Calculated properties

At the PBE+D3(BJ) level, a sheet of CeTe3 (Cmcm) (1 layer) shows a work function of 4.6 eV.
According to GGA-PBE, delafossite copper indium oxide(10$\bar{1}$0) (R$\bar{3}$m, rhombohedral) (4.8 Å thick layer) has a surface energy of 1.3 J/m2.
According to WC, orthorhombic lanthanum monosulfide (LaS) (Immm, orthorhombic) has a calculated band gap of 0.0 eV. When LaS (Fm-3m) is measured, the band gap is 0 eV (a metal, no gap).
According to GGA-PBEsol, a film, in (0001) orientation, of indium (In) (film thickness ~14 Å) has a work function of 4.0 eV.
At the MACE-MPA-0 (machine-learned potential) level, monoclinic Ga$_{5}$N$_{2}$Sb$_{3}$ (C2, monoclinic) shows a formation energy of 0.0 eV/atom.
According to GGA-PBEsol, the point defect K$_{\mathrm{Cs}}$ in tetragonal cesium manganese phosphide (CsMn$_{2}$P$_{2}$) (I4/mmm, tetragonal) (sublattice concentration 1/5) has a substitution energy of 0.2 eV.
At the GGA-PBEsol level, rhombohedral intermetallic MnCu (R$\bar{3}$m, rhombohedral) (remark: not the ground state) shows a density of states within about 0.2 eV of the Fermi level of 1.064 states/eV per atom, a mean Fermi velocity of 3.164 10⁵ m/s, a spin polarisation near the Fermi level of -23.46 % and a largest spin moment on one atom of 2.539 μB.
According to PBE+D3(BJ), a 2D form of hexagonal indium monosulfide (InS) (P$\bar{6}$m2, hexagonal) (number of layers: 4) has a cleavage energy of 0.3 J/m2.
At the PBE0@PBE level, a (100) film of BaHCl (about 9 Å thick, with Ca for the outermost Ba) shows an ionization potential of 7.1 eV.
At the rVV10 level, tetragonal tin monoxide shows a density of states within about 0.4 eV of the Fermi level of 0.027 states/eV per atom.
According to GGA-PBEsol, the neutral point defect V$_{\mathrm{Cs}}$ in trigonal cesium hexafluorohafnate (Cs$_{2}$HfF$_{6}$) (P$\bar{3}$, trigonal) (calculated in a cell of 27 atoms) has a net spin moment of the cell of 1 μB and a largest spin moment on one atom of 0.092 μB.
At the MACE-MPA-0 (machine-learned potential) level, trigonal ordered W$_{0.5}$Mo$_{0.5}$C (P$\bar{3}$m1, trigonal) shows a volume of 10 Å³/atom.